Calculated properties

formula & system & method & remark & EB(Hf 4f7/2) (adsorbate-free surface E_vac = 0, calibrated to one experimental line) [eV] \\
\hline
aminated m-HfO2(001) with 3.8 bridging NH2/nm² and 3.8 bridging OH/nm² & surface Hf atom (bonded to 5 O and N, and to F of the adsorbate; 1.2 Å below the adsorbate-free surface's top heavy atom; one of 2 alike) beside reacted MoF6 (split into F5Mo (on O) and F (on Hf)), 0.95 nm⁻² coverage & PBEsol ΔSCF on r2SCAN+rVV10 geometries & its lab check passed, but had no case like this; the surface is metastable, as it has a lower form; its calibration, in a metal, may not carry over; other products may be lower; less sure for a transition metal in a compound & 20.27 \\